Calculated properties

zinc-blende InAs, fluorine substituting for arsenic, F relaxes away from the ideal site, net defect charge +2, phonon scattering by carriers not included | HSE06 (partly with r2SCAN force constants) + T-matrix and Boltzmann transport (remark: the same calculation in r2SCAN missed its lab check on dopants that give free carriers; the defect's scattering is probably a little low) | threshold defect concentration (lowering the lattice thermal conductivity at 300 K by 10%) 1.7e+18 cm⁻³ | threshold defect concentration (lowering the lattice thermal conductivity at 300 K by 50%) 3.2e+19 cm⁻³
ZnInGaO4 (R3m), vanadium substituting for indium, ordered structure, charge state +2, phonon-carrier scattering neglected, directionally averaged | HSE06 (partly with r2SCAN force constants) + T-matrix and Boltzmann transport (remark: the same calculation in r2SCAN missed its lab check on dopants that give free carriers; the defect's scattering is probably a little low; the change in the bonds probably reaches beyond the atoms calculated; the real, disordered material conducts heat much less well) | threshold defect concentration (lowering the lattice thermal conductivity at 300 K by 10%) 2.1e+19 cm⁻³ | threshold defect concentration (lowering the lattice thermal conductivity at 300 K by 50%) 4.2e+20 cm⁻³
beta-SiC, barium substituting for carbon, charge state +4, free-carrier scattering neglected | HSE06 (partly with r2SCAN force constants) + T-matrix and Boltzmann transport (remark: the same calculation in r2SCAN missed its lab check on dopants that give free carriers; the defect's scattering is probably a little low; from a small supercell, whose images affect the defect strongly) | threshold defect concentration (lowering the lattice thermal conductivity at 300 K by 10%) 2.1e+18 cm⁻³ | threshold defect concentration (lowering the lattice thermal conductivity at 300 K by 50%) 3e+19 cm⁻³
corundum (Al2O3), sodium substituting for aluminum, q = -2, without phonon-carrier scattering, orientational average | PBEsol (partly with r2SCAN force constants) + T-matrix and Boltzmann transport (remark: the same calculation in r2SCAN missed its lab check on dopants that give free carriers; the defect's scattering is probably a little low) | threshold defect concentration (lowering the lattice thermal conductivity at 300 K by 10%) 6.4e+19 cm⁻³
BN (F-43m), tantalum substituting for boron, charge state +2, free-carrier scattering neglected | PBEsol (partly with r2SCAN force constants) + T-matrix and Boltzmann transport (remark: the same calculation in r2SCAN missed its lab check on dopants that give free carriers; the defect's scattering is probably a little low; from a small supercell, whose images affect the defect strongly) | threshold defect concentration (lowering the lattice thermal conductivity at 300 K by 10%) 2.3e+18 cm⁻³ | threshold defect concentration (lowering the lattice thermal conductivity at 300 K by 50%) 3.3e+19 cm⁻³
cubic diamond (C), nitrogen interstitial, electrically neutral, paramagnetic with 1 unpaired e⁻ | HSE06 (partly with r2SCAN force constants) + T-matrix and Boltzmann transport (remark: the same calculation in r2SCAN missed its lab check; leaves out scattering by the defect's spin or reorientation; from a small supercell, whose images affect the defect strongly) | threshold defect concentration (lowering the lattice thermal conductivity at 300 K by 10%) 2.6e+18 cm⁻³ | threshold defect concentration (lowering the lattice thermal conductivity at 300 K by 50%) 4.1e+19 cm⁻³
zinc-blende GaAs (F-43m), Ge on Ga's site, charge +1, no free-carrier scattering | PBEsol (partly with r2SCAN force constants) + T-matrix and Boltzmann transport (remark: the same calculation in r2SCAN missed its lab check on dopants that give free carriers; the defect's scattering is probably a little low) | threshold defect concentration (lowering the lattice thermal conductivity at 300 K by 10%) 2.3e+20 cm⁻³
diamond cubic Si, substitutional antimony dopant, charge state +1, free-carrier scattering neglected | r2SCAN + T-matrix and Boltzmann transport (remark: this method missed its lab check on dopants that give free carriers) | threshold defect concentration (lowering the lattice thermal conductivity at 300 K by 10%) 3.3e+18 cm⁻³ | threshold defect concentration (lowering the lattice thermal conductivity at 300 K by 50%) 7.7e+19 cm⁻³
wurtzite GaN (P63mc), Si on Ga's site, charge +1, no free-carrier scattering, averaged over directions | PBEsol (partly with r2SCAN force constants) + T-matrix and Boltzmann transport (remark: the same calculation in r2SCAN missed its lab check on dopants that give free carriers; the defect's scattering is probably a little low) | threshold defect concentration (lowering the lattice thermal conductivity at 300 K by 10%) 1.5e+19 cm⁻³ | threshold defect concentration (lowering the lattice thermal conductivity at 300 K by 50%) 3.4e+20 cm⁻³
periclase (MgO), calcium substituting for magnesium, electrically neutral | HSE06 (partly with r2SCAN force constants) + T-matrix and Boltzmann transport (remark: the same calculation in r2SCAN missed its lab check) | threshold defect concentration (lowering the lattice thermal conductivity at 300 K by 10%) 8.3e+19 cm⁻³
diamond-cubic Ge, substitutional rhenium dopant, charge state -1, free-carrier scattering neglected | PBEsol (partly with r2SCAN force constants) + T-matrix and Boltzmann transport (remark: the same calculation in r2SCAN missed its lab check on dopants that give free carriers; the host's gap nearly or wholly closes in this functional) | threshold defect concentration (lowering the lattice thermal conductivity at 300 K by 10%) 1e+19 cm⁻³ | threshold defect concentration (lowering the lattice thermal conductivity at 300 K by 50%) 2.2e+20 cm⁻³
monoclinic HfO2, magnesium substituting for hafnium, q = -2, without phonon-carrier scattering, orientational average | PBEsol (partly with r2SCAN force constants) + T-matrix and Boltzmann transport (remark: the same calculation in r2SCAN missed its lab check on dopants that give free carriers; the defect's scattering is probably a little low; the host's anharmonic force constants fit less well than usual) | threshold defect concentration (lowering the lattice thermal conductivity at 300 K by 10%) 5.1e+19 cm⁻³ | threshold defect concentration (lowering the lattice thermal conductivity at 300 K by 50%) 7.4e+20 cm⁻³